DFT results

AuIn4Sb (R-3m), (11-20) surface, d_slab = 6.9 Å by HSE12s (remark: doubtful: it includes the strain energy of another functional's geometry) -> γ_surf 0.4 J m⁻²
Fe2CoPd3 (P4/mmm), (110) surface, d_slab = 7.5 Å by PBEsol -> γ_surf 2.2 J m⁻²
Zr2Ti3Ni2 (C2/m), (110) surface, d_slab = 14.3 Å by PET-OMat-S (machine-learned potential) -> γ_surf 2.0 J m⁻²
InSn2Te3 (P-3m1), (11-20) surface, 8.8 Å film by r2SCAN -> γ_surf 0.2 J m⁻²
Ta8Nb3 (C2/m), (001) surface, d_slab = 10.9 Å by HSE06 (remark: doubtful: it includes the strain energy of another functional's geometry) -> γ_surf 2.9 J m⁻²
Y4ScSb5 (I4/m), (100) surface, d_slab = 9.6 Å by SevenNet-l3i5 (machine-learned potential) -> γ_surf 0.8 J m⁻²
MnNiSn (P63/mmc), (10-10) surface, d_slab = 11.2 Å by LDA (remark: doubtful: it includes the strain energy of another functional's geometry) -> γ_surf 1.9 J m⁻²
Hf4Ru3Ir (I4/mmm), (100) surface, 6.8 Å film by PET-OMAD-S (machine-learned potential) -> γ_surf 2.2 J m⁻²
Mg6Ga2N (Fm-3m), (111) surface, d_slab = 9.9 Å by PET-OMAD-S (machine-learned potential) -> γ_surf 0.7 J m⁻²
Hf4VGa3 (I4/mcm), (101) surface, d_slab = 11.6 Å by HSEsol (remark: doubtful: it includes the strain energy of another functional's geometry) -> γ_surf 2.2 J m⁻²
CN (Pnnm), (010) surface, d_slab = 15.8 Å by r2SCAN+D3(BJ) (remark: doubtful: it includes the strain energy of another functional's geometry) -> γ_surf 2.5 J m⁻²
C40 tantalum digermanide, (0001) surface, d_slab = 11.2 Å by PBEsol -> γ_surf 2.0 J m⁻²
TiVC (I41md), (110) surface, d_slab = 4.3 Å by r2SCAN -> γ_surf 2.1 J m⁻²
Co2ZnSn4 (R-3m), (10-11) surface, d_slab = 3.6 Å by optPBE-vdW (remark: doubtful: it includes the strain energy of another functional's geometry) -> γ_surf 0.8 J m⁻²
Ag2ClF2 (Fddd), (001) surface, 4.7 Å film by r2SCAN -> γ_surf 0.3 J m⁻²
InAuNiSn (C2/m), (010) surface, d_slab = 4.1 Å by vdW-DF-cx (remark: doubtful: it includes the strain energy of another functional's geometry) -> γ_surf 1.2 J m⁻²
HfTiGe4 (C2/m), (110) surface, 11.8 Å film by HSEsol (remark: doubtful: it includes the strain energy of another functional's geometry) -> γ_surf 1.4 J m⁻²
YPdZn (P-62m), (10-10) surface, d_slab = 6.2 Å by r2SCAN -> γ_surf 1.4 J m⁻²
Al3PAs2 (Cmc21), (010) surface, 10.3 Å film by HSE06 -> γ_surf 0.8 J m⁻²
Fe5PtPdNi3 (Amm2), (010) surface, d_slab = 5.4 Å by PET-OMat-S (machine-learned potential) -> γ_surf 2.3 J m⁻²
CsHgBrI2 (P21/m), (010) surface, d_slab = 10.1 Å by HSE06 -> γ_surf 0.0 J m⁻²
Hf3Ir3GaGe2 (P-62m), (10-10) surface, 22.5 Å film by HSE06 (remark: doubtful: it includes the strain energy of another functional's geometry) -> γ_surf 2.7 J m⁻²
LaCoGe2 (Cmcm), (001) surface, 6.3 Å film by LDA (remark: doubtful: it includes the strain energy of another functional's geometry) -> γ_surf 1.4 J m⁻²
Ni5Sn (Cmmm), (100) surface, 7.3 Å film by r2SCAN (remark: doubtful: it includes the strain energy of another functional's geometry) -> γ_surf 2.0 J m⁻²
Ru4Ir (R-3m), (10-11) surface, d_slab = 4.6 Å by PET-MAD-S 1.6 (machine-learned potential) -> γ_surf 2.9 J m⁻²
ScPdAuAg (I-4m2), (100) surface, d_slab = 4.0 Å by PBEsol -> γ_surf 1.5 J m⁻²
Ti2TaZn (P4/mmm), (110) surface, d_slab = 4.5 Å by MACE-MPA-0 (machine-learned potential) -> γ_surf 1.7 J m⁻²
PbSn4S5 (I4), (100) surface, d_slab = 9.1 Å by HSE06 -> γ_surf 0.1 J m⁻²
KBr3 (potassium tribromide) (P-1), (001) surface, d_slab = 14.0 Å by r2SCAN (remark: doubtful: it includes the strain energy of another functional's geometry) -> γ_surf 0.1 J m⁻²
TaGa2Al (I4/mmm), (100) surface, 11.4 Å film by PET-OMAD-S (machine-learned potential) -> γ_surf 1.6 J m⁻²
Rh2Pt (I4/mmm), (100) surface, d_slab = 8.1 Å by WC (remark: doubtful: it includes the strain energy of another functional's geometry) -> γ_surf 2.8 J m⁻²
CdSbSe2I (C2/m), (100) surface, d_slab = 13.5 Å by r2SCAN+SOC (remark: doubtful: it includes the strain energy of another functional's geometry) -> γ_surf 0.2 J m⁻²